First-principles data

Q: What does DD-RSH-CAM give for a ruthenium interstitial defect in tetragonal perovskite PbTiO3 (remark: a lower state may be missing; less sure for a partly filled d or f shell; this method missed its lab check)?
A: The (+1/0) level relative to the valence band maximum is 2.18 eV and the (+1/0) level's depth below the conduction band minimum is 1.70 eV.

Q: What does transition-state theory on rev-vdW-DF2//r2SCAN+rVV10 give for the reaction [C5H14NSi]* + Si2Cl6 → Cl* + [C5H14NSi]Si(SiCl3)Cl2* at a full inhibitor layer of (dimethylamino)trimethylsilane (bound by SiMe3(NMe2) → SiC5H14N* + ½ H2; 2.0 per nm²) on bare W(110) surface (surface cell area 1.48 nm², p = 10 Pa) (remark: not checked against measurements; an unconfirmed saddle; the product can fall back, so it assumes a further step that takes 1 s; with estimated vibrations)?
A: The log10 of net reaction events per site per second at 250 °C, disregarding competing reactions is -14.2, the log10 of net reaction events per site per second at 400 °C, disregarding competing reactions is -14.2 and the log10 of net reaction events per site per second at 550 °C, disregarding competing reactions is -14.2.

Task: estimate the ωB97X-D3(BJ) result for gaseous WF6 (name: tungsten hexafluoride).
Answer: zero-point vibrational energy 0.400 eV, lowest harmonic vibrational wavenumber 139 cm^-1 and highest harmonic frequency 787 cm^-1

Task: estimate the r2SCAN-D4//ωB97X-D3(BJ) result for the gas-phase dissociative ionization e⁻ + Mo(C2H4)(CO)2 → Mo(C2H4)(CO) + CO⁺ + 2 e⁻ (remark: not checked against measurements; a ground state's spin is unsure).
Answer: 0 K thermochemical threshold energy 16.13 eV

Task: estimate the r2SCAN on r2SCAN+rVV10 geometries result for a surface Si atom (bonded to 3 Si, and to C of the adsorbate; 0.4 Å below the adsorbate-free surface's top heavy atom; one of 2 alike) beside intact adsorbed CH2 on bare Si(100), with buckled dimers (p(2×2)) (coverage 0.85 per nm²).
Answer: net Bader charge of the silicon atom in the ground state 0.46 e, atoms-in-molecules (AIM) charge on Si with the core vacancy present and its charge counted -0.66 e and max–min spread in initial-state Si 2p3/2 chemical shifts among like atoms 0.22 eV

Task: estimate the rev-vdW-DF2 result for adsorbed CH3CH(CH2)CH3 on Al-terminated RuAl(100) (remark: this method missed its lab check).
Answer: formation energy referenced to gas-phase CH4 and H2 1.83 eV

Q: What does r2SCAN+rVV10//rev-vdW-DF2 give for the reaction Ni(CH3C(O)CC(CH3)O)* → Ni* + CH3C(O)CC(CH3)O* on Al/Ni-terminated NiAl(110) (remark: this method puts whole depositions too far uphill)?
A: The surface reaction energy ΔE, each adsorbate in its own cell is 0.36 eV.

Q: What does transition-state theory with Eckart tunneling on r2SCAN-D4//ωB97X-D3(BJ) give for the bimolecular gas-phase abstraction step H + Nb(CH3O)5 → Nb(CH3O)4(HCHO) + H2 (remark: not checked against measurements)?
A: The common logarithm of the high-pressure limiting rate coefficient in cm³ molecule⁻¹ s⁻¹ at 100 °C is -10.2, the common logarithm of the high-pressure limiting rate coefficient in cm³ molecule⁻¹ s⁻¹ at 200 °C is -10.3, the common logarithm of the high-pressure limiting rate coefficient in cm³ molecule⁻¹ s⁻¹ at 300 °C is -10.4 and the common logarithm of the high-pressure limiting rate coefficient in cm³ molecule⁻¹ s⁻¹ at 400 °C is -10.4.